AgBrO2Sr2(11-20) surface (#166), 4.0 Å film / WC / electron affinity (EA) 1.14 eV
CuMg3Pd (#63) / DFT (PBEsol) / density of states N(E) averaged over approximately EF ± 0.4 eV 0.330 states/eV per atom
FeCu4SeS3 (Cm) / DFT (r2SCAN) / density of states N(E) averaged over approximately EF ± 0.4 eV 0.355 states/eV per atom / spin polarization near the Fermi level 59.71 % / maximum local spin moment 3.279 μB / excess enthalpy over a mechanical mixture of I-42m FeCu4S4 and I-42m FeCu4Se4 1.425 meV atom⁻¹
In4Rh5Zr(110) surface (#123), 4.6 Å film / DFT (r2SCAN) / surface energy σ 1.32 J/m²
Ga5HfMg2(100) surface (#139), 4.0 Å film / hybrid DFT (HSE06) / calculated band gap 0.00 eV
Y3ScBiTe3 (Amm2) / DFT (r2SCAN) / vt (polycrystal) 2.183 km s⁻¹ / θD from the mean sound velocity 236.2 K
Cu4Si3Sr2Zn (#21), substitutional germanium on the silicon site (4-fold site), 1 in 9 / DFT (PBEsol) / substitution energy E_sub -0.09 eV
Bi4Ca4Cs2KRb (#107) / PET-OMat-S (machine-learned potential) / bulk modulus B 15 GPa
F3InTl(010) surface (#12), 8.7 Å film / HISS / electron affinity (EA) 2.72 eV
Ag2I4Zn (#31), substitutional cadmium on the zinc site, 1 in 4 / GW (G₀W₀@r2SCAN) / calculated widest gap in the density of states around EF 3.536 eV / calculated E_gap (HOMO-LUMO) 3.536 eV
Al2Cu4GaInS8 (#38) / SevenNet-0 (machine-learned potential) / atomic volume 19.5 Å³ per atom
CsAcS2 (R3m), (11-20) surface, 4.4 Å film / hybrid DFT (HSE06) / electron affinity (EA) 1.68 eV